Simulation summary

Calculations on the band of the O-H stretch of OH bonded to Hf (the 2nd highest in wavenumber of 3 such; one mode per cell) at the reacting site before the step Hf-O-H* + TiCl4 → Hf-O-TiCl3* + HCl (earlier: HfCl4 binds at O-H and loses Cl as HCl, then H2O replaces the grafted group's Cl with OH, releasing HCl (three times)) on α-cristobalite SiO2(101) with 4.9 single silanols per nm² (1.6 nm² cell) with r²SCAN+rVV10 (remark: not checked against measurements) yield a per-cell infrared absorption intensity for light polarized normal to the surface of 0.3 km/mol. Calculations on the transition state of the gas-phase ligand exchange Ti(N(CH3)2)3Cp + AlCl3 → Ti(N(CH3)2)2CpCl + Al(N(CH3)2)Cl2 (reaction path with 2S+1 = 1) with ωB97X-D3(BJ) yield a Ti-N distance (breaking bond) of 3.07 Å, a MBO(Ti–N) for the breaking bond of 0.12, an Al-Cl distance (breaking bond) of 2.25 Å, a MBO(Al–Cl) for the breaking bond of 0.67, a length of the developing titanium–chlorine bond of 2.49 Å and a Mayer bond order of the forming Ti-Cl bond of 0.62.